Calculated properties

Task: estimate the r²SCAN+rVV10 result for CHF₃ adsorbed on a freestanding graphene sheet (molecularly adsorbed at 0.77 per nm²).
Answer: shortest nonbonded distance from adsorbate C to surface C 3.30 Å, largest change in C-F bond length on adsorption 0.002 Å and largest change in C-H bond length on adsorption 0.001 Å